| formula | case | theory | remark | result |
|---|---|---|---|---|
| cubic SrTiO3 (Pm-3m) with Cl/(Cl+O) = 2.08% (1.0×10²¹ cm⁻³) | periodic neutral impurities, r2SCAN lattice of the undoped host, spin-orbit coupling neglected | TASK on r2SCAN geometries | not checked against measurements; forms that distort the whole host were lower | free-electron-to-donor ratio n/ND 1 |
| BP:Sn (F-43m, [Sn] = 2.7×10²¹ cm⁻³, 6.25% of the B sublattice) | periodic neutral impurities, r2SCAN lattice of the undoped host, spin-orbit coupling neglected | HSE06 on r2SCAN geometries | not checked against measurements | free-electron-to-donor ratio n/ND 1; calculated band gap Eg of the undoped host 1.962 eV |
| AlAs (space group F-43m) doped with 6.8×10²⁰ cm⁻³ S occupying 3.12% of the As sublattice | periodic neutral impurities, r2SCAN lattice of the undoped host, spin-orbit coupling neglected | HSE06 on r2SCAN geometries | not checked against measurements | free-electron-to-donor ratio n/ND 1; calculated band gap Eg of the undoped host 2.086 eV |
| InSb (space group F-43m) doped with 9.0×10²⁰ cm⁻³ Se occupying 6.25% of the Sb sublattice | non-SOC calculation, ordered array of charge-neutral dopants, undoped r2SCAN+rVV10 cell parameters | HSE06 on r2SCAN geometries | not checked against measurements | free-electron-to-donor ratio n/ND 1; calculated band gap Eg of the undoped host 0.315 eV |
| InGaZnO4:Ta (R3m, 11.1% substitution on the Ga site, [Ta] = 1.4×10²¹ cm⁻³) | crystalline, Ga and Zn in distinct layers, ordered neutral dopants, lattice constants fixed at pristine r2SCAN values, dopant site symmetry m, SOC neglected | TASK on r2SCAN geometries | not checked against measurements; another form is close in energy, and other methods may prefer it | free-electron-to-donor ratio n/ND 2 |
| ZnO (P63mc) with Ce on 2.78% of the Zn sites (1.2×10²¹ cm⁻³) | periodic array of neutral dopants, at the undoped r2SCAN lattice, site symmetry m, no spin-orbit coupling | TASK on r2SCAN geometries | not checked against measurements; another form is close in energy, and other methods may prefer it; one dopant per cell can't show mixed charge states | free-electron-to-donor ratio n/ND 1 |
| hexagonal InN (P63mc) in which Ge substitutes for 2.78% of the In (dopant concentration 8.9×10²⁰ cm⁻³) | periodic neutral impurities, r2SCAN lattice of the undoped host, spin-orbit coupling neglected | TASK on r2SCAN geometries | not checked against measurements | free-electron-to-donor ratio n/ND 1 |
| BP (space group F-43m) doped with 6.7×10²⁰ cm⁻³ S occupying 1.56% of the P sublattice | periodic neutral impurities, r2SCAN lattice of the undoped host, spin-orbit coupling neglected | LAK on r2SCAN geometries | not checked against measurements | free-electron-to-donor ratio n/ND 1 |
| Cl-substituted rutile GeO2 (P42/mnm) ([Cl] = 2.2×10²¹ cm⁻³, 3.12% of O sites) | periodic neutral impurities, r2SCAN lattice of the undoped host, spin-orbit coupling neglected | r²SCAN | not checked against measurements | free-electron-to-donor ratio n/ND 1 |
| InSb (space group F-43m) doped with 2.3×10²⁰ cm⁻³ Sn occupying 1.56% of the In sublattice | non-SOC calculation, ordered array of charge-neutral dopants, undoped r2SCAN+rVV10 cell parameters | TASK on r2SCAN geometries | not checked against measurements | free-electron-to-donor ratio n/ND 1 |
| hexagonal ZnO (P63mc) in which As substitutes for 1.39% of the Zn (dopant concentration 5.9×10²⁰ cm⁻³) | neutral dopants repeated periodically, r2SCAN lattice constants of the undoped host, site symmetry m (Cs), SOC neglected | LAK on r2SCAN geometries | not checked against measurements; another form is close in energy, and other methods may prefer it; one dopant per cell can't show mixed charge states | free-electron-to-donor ratio n/ND 1 |
| AlP (space group F-43m) doped with 3.8×10²⁰ cm⁻³ Si occupying 1.56% of the Al sublattice | periodic neutral impurities, r2SCAN lattice of the undoped host, spin-orbit coupling neglected | HSE06 on r2SCAN geometries | not checked against measurements | free-electron-to-donor ratio n/ND 1; calculated band gap Eg of the undoped host 2.286 eV |